Simulation summary

We ran PBEsol ΔSCF on r2SCAN+rVV10 geometries on a V atom (bonded to 4 O) of gaseous triisopropoxooxovanadium (VO(OiPr)3) (isolated molecule) (remark: its lab check passed, but lacked some of these elements; its calibration, in a metal, may not carry over; less sure for a transition metal in a compound) and found that its E_B(V 2p3/2) (E_vac = 0, calibrated to one experimental line) is 521.88 eV.

We ran rev-vdW-DF2 on the reaction PO* → O* + P* on Mo(110) and found that its O-P bond length in the transition state (breaking bond) is 2.13 Å, its rigid-slab imaginary frequency at the first-order saddle point, given as a positive number is 282 cm⁻¹, its transition-state net Bader charge of the adsorbate is -1.28 e and its zero-point vibrational energy correction to the forward reaction barrier is -0.02 eV.

When an isolated [2-1-10] nanowire with a diameter of 0.83 nm, made of molybdenum monophosphide (MoP) [P-6m2] (12 atoms per unit cell, composition Mo6P6) is calculated with PBEsol on rescaled r2SCAN geometries (remark: functionals differ widely on its moments), the largest local magnetic moment on any atom is 0.23 Bohr magnetons, the minimum atomic magnetic moment m_min (negative when opposite to the largest moment) is -0.02 Bohr magnetons and the signed sum of atomic magnetic moments in the 12-atom cell is 0.23 Bohr magnetons.

When perovskite SrTiO3 with 1 La for Sr and 1 Al for Ti in 4 formula units (lowest arrangement found, (001) film clamped to the lattice of SrVO3, space group P2) is calculated with r2SCAN+rVV10 (remark: not checked against measurements; for one orientation of the dopants), the computed electronic band gap is 2.39 eV.

When the (F_{i}–H_{i}) defect complex in monoclinic hafnium(IV) oxide (most stable geometry for each charge state) is calculated with HSE06 (remark: not checked against measurements), the relaxation volume of the defect with charge 0 is 4.4 Å3, the formation energy sensitivity to equibiaxial tensile strain in the (001) plane for the defect with charge 0, ∂E_form/∂ε is -1 meV/% and the slope of defect formation energy vs. axial tensile strain, uniaxial stress in the [100] direction, q = 0 is 18 meV/%.

We ran r2SCAN + SOC + Boltzmann transport with a constant mean free path on B2BeIr5Mg2 [P4/mbm] (r2SCAN-optimized geometry) (remark: the same calculation in r2SCAN missed its lab check; may not be converged; so anisotropic that a polycrystal's value can lie far from the mean) and found that its weak-field ordinary Hall coefficient at 295 K with the magnetic field along the a axis is 2.64 ×10⁻¹⁰ m³/C, its low-field ordinary Hall coefficient R_H at 295 K for B ∥ c is 2.93 ×10⁻¹⁰ m³/C and its 295 K ordinary Hall coeff. (low field, avg. over directions, − for electrons, + for holes) is 2.73 ×10⁻¹⁰ m³/C.

We ran PBEsol on monoclinic (P21/c) ZrO2 with Ta on 3.12% of the cation sites and N on 1.56% of the anion sites (stress-free, one quasi-random Zr31TaO63N cell) (remark: not checked against measurements) and found that its E − E_Pca2_1 is -55.6 meV per formula unit.

When w-Al0.67Sc0.33N:B with B at 2.08% of cation sites (zero stress, one Al31Sc16BN48 special quasirandom structure (SQS), single-domain) is calculated with r2SCAN+rVV10 (remark: this method missed its lab check), the d33 is 24.1 pm/V, the d31 is -8.7 pm/V, the d15 is -2.4 pm/V and the effective d33,f of a film clamped by its substrate, along c is 12.86 pm/V.

When Y,F-codoped polar orthorhombic ZrO2 (Pca2₁) with Y on 3.12% of cation sites and F on 1.56% of anion sites (no applied stress, random alloy modelled by one Zr31YO63F SQS, single-domain, axis convention: 1 the longest axis, 3 parallel to P on the fluorite-referenced branch) is calculated with r2SCAN+rVV10 (remark: not checked against measurements), the elastic stiffness C44 is 87 GPa, the elastic stiffness C55 is 88 GPa and the elastic stiffness C66 is 123 GPa.

We ran a collision-limit estimate on PBE0-D3(BJ) with Lindemann falloff on the gas-phase reaction Al(CH3)2Br → Al(CH3)Br + CH3 (remark: not checked against measurements) and found that its common logarithm of an upper bound to k in s⁻¹ at 300 °C, N2 bath gas at 100 Pa is -12.2.

When the reaction N-SiCl3* + NH3 → N-SiCl2(NH2)* + HCl (co-reactant's ligand exchange; following N-H* + SiCl4 → N-SiCl3* + HCl; the grafted Si is bonded to one NH of the surface) on β-Si3N4(0001) with 6.0 NH2 and 6.0 NH per nm² (1.50 nm² cell) is calculated with RPBE//r2SCAN+rVV10 (remark: r2SCAN+rVV10 missed its lab check on barriers), the E_a from the adsorbed state is 0.46 eV, the transition state energy with respect to the isolated reactants is 0.70 eV, the ΔE‡_rev (adsorbed products) is 1.03 eV and the energetic span of the reaction path, desorption included (largest rise from any state to a later one) is 0.70 eV.

We ran LAK on r2SCAN geometries on an O atom (neighbours In at 2.08 Å (which has 5 O), In at 2.09 Å (5 O), In at 2.14 Å (6 O); 2.43 Å from the defect) at an O vacancy holding one H (charge +1; as H on metal; the missing O was bonded to 3 In and 1 Ga; nearest metals Ga at 1.9 Å, In at 2.2 Å, In at 2.5 Å, In at 2.8 Å and In at 3.2 Å) in amorphous In-Ga mixed oxide with a molar In-to-Ga ratio of 1:1 (remark: such values missed their lab check; a learned potential made the glass) and found that its ¹⁷O NMR quadrupolar coupling parameter C_Q is 4.52 MHz and its electric field gradient asymmetry parameter is 0.55.

We ran r2SCAN+rVV10 on atomic O adsorbed on fluorinated monoclinic ZrO2(-111), with 18.0 F per nm² (adsorbate density 0.75 nm^-2) (remark: the surface is metastable, as it has a lower form; a bond of the surface opens) and found that its E_def(surface) is 1.87 eV, its adsorbate-surface interaction energy relative to the deformed fragments is -3.60 eV, its nonlocal dispersion component of E_ads is -0.06 eV, its ΔZPVE upon adsorption is 0.09 eV and its largest harmonic wavenumber of the adsorbed species is 891 cm⁻¹.

We ran ωB97M-V//r2SCAN+rVV10 on the etch step (*CH2)(*O)2SiF + CH3F(g) → (*O)2SiF2 + *CH2(CH3) (CH3F breaking the Si-C back bond; CH2 in place of one of the site's O neighbours) on OH-terminated α-cristobalite SiO2(101) (4.9 single silanols/nm²) (simulation cell with a 1.63 nm² cross-section parallel to the surface) (remark: r2SCAN+rVV10 missed its lab check on barriers; the product probably lies well above its usual form) and found that its activation barrier in the reverse direction is 4.15 eV.

We ran r2SCAN ΔSCF on a C_{N} center in sinoite (disilicon dinitride oxide) (charge +1, atom: N with 3 Si at 1.72 to 1.76 Å, 2.8 Å from the defect) (remark: such values missed their lab check) and found that its N 1s initial-state CLS vs. defect-free bulk is 1.19 eV.

When a Hf atom (bonded to 6 O at 1.95 to 2.39 Å and 1 H at 1.97 Å; bonded to the added H; 1.4 Å into the orthorhombic Hf0.5Zr0.5O2 from the interface) at interstitial H (charge -1; 1.1 Å into the orthorhombic Hf0.5Zr0.5O2 from the interface) in a stack of orthorhombic-phase (100) Hf0.5Zr0.5O2 on top of a-SiO2 is calculated with HSE06 ΔSCF (remark: atoms' shifts narrowly missed their lab check; one small model of the interface; the alloy is an ordered stand-in; the frozen core made Hf's shifts 21% too large in test molecules), the core-level Hf 4f binding-energy shift (relative to the mean line inside the orthorhombic Hf0.5Zr0.5O2 without the defect) is -0.49 eV.